DFT results

| Crystal | Space group | Method | Remark | Hole eff. mass (directional harmonic avg.) [m0] |
|---|---|---|---|---|
| LiAlSiS4 | I-4 | PBEsol+D3(BJ) | doubtful | 1.551 |
| YLiCs2I6 | Fm-3m | PBEsol | doubtful | 0.830 |
| CdBa2SeO6 | Fm-3m | HSE06 | doubtful | 1.532 |
| SiBiSe3 | R-3 | LDA | - | 0.231 |